## bare hexagonal La2O3(0001), ordered monolayer of the sulfonic acid C10H5F17O3S (R-SO3H → RSO3* + H*, R = 1H,1H,2H,2H-perfluorodecyl, H* on a surface anion), 2.99 molecules per nm², 2 per cell
r2SCAN+rVV10 on rev-vdW-DF2 geometries results
remark: this kind of calculation missed its lab check; such changes were mostly too negative; includes a rearrangement of the surface
work function change upon coating (vacuum level shift, no band bending): -0.41 eV